{"compound": "tetragonal Zr4NiN5", "space_group": "I4/m, No. 87", "method": "r²SCAN", "E_f [eV/atom]": -1.53}
{"compound": "TiNi4Ga3", "space_group": "I4/mmm", "method": "r²SCAN", "E_f [eV/atom]": -0.47}
{"compound": "BaHgP", "space_group": "P63/mmc", "method": "HSE", "remark": "doubtful: it includes the strain energy of another functional's geometry", "E_f [eV/atom]": -0.57}
{"compound": "orthorhombic AuLaBaTe3", "space_group": "Cmcm, No. 63", "method": "r²SCAN", "remark": "doubtful: it includes the strain energy of another functional's geometry", "E_f [eV/atom]": -1.53}
{"compound": "ZrAu5Ag2", "space_group": "I4/mmm", "method": "r²SCAN", "E_f [eV/atom]": -0.26}
{"compound": "Cu12In3Sn", "space_group": "P4/mmm", "method": "r2SCAN+rVV10", "E_f [eV/atom]": 0.02}
{"compound": "cubic KCdF3", "space_group": "Pm-3m", "method": "PBEsol+SOC", "remark": "doubtful: it includes the strain energy of another functional's geometry", "E_f [eV/atom]": -2.40}
{"compound": "cubic Mn4WZr", "space_group": "F-43m, No. 216", "method": "SevenNet-l3i5 (machine-learned potential)", "E_f [eV/atom]": -0.11}
{"compound": "orthorhombic Sc4P3S", "space_group": "Cmmm, No. 65", "method": "GGA-PBEsol", "E_f [eV/atom]": -1.73}
{"compound": "monoclinic ordered TiW0.5Mo0.5C2", "space_group": "C2/m, No. 12", "method": "rMS-RPBEl", "remark": "doubtful: it includes the strain energy of another functional's geometry", "E_f [eV/atom]": -0.46}
{"compound": "tetragonal LiO4Cl", "space_group": "P42/nmc, No. 137", "method": "DFT-LDA", "remark": "doubtful: it includes the strain energy of another functional's geometry", "E_f [eV/atom]": -0.80, "experimental value": "LiO4Cl (Pnma): formation enthalpy = -92 kcal/mol"}
{"compound": "cubic GaPdZr6", "space_group": "Pm-3, No. 200", "method": "GGA-PBEsol", "E_f [eV/atom]": -0.36}
{"compound": "tetragonal SnAl2ZnN4", "space_group": "I-42m, No. 121", "method": "DFT-LDA", "E_f [eV/atom]": -0.95}
{"compound": "Sc2CS", "space_group": "R-3m", "method": "RPA@r2SCAN", "E_f [eV/atom]": -1.58}
{"compound": "La2CoFeSi4", "space_group": "Amm2", "method": "PET-OMat-S (machine-learned potential)", "E_f [eV/atom]": -0.69}
{"compound": "monoclinic ScY3Ca2O8", "space_group": "Cm, No. 8", "method": "r²SCAN", "E_f [eV/atom]": -3.67}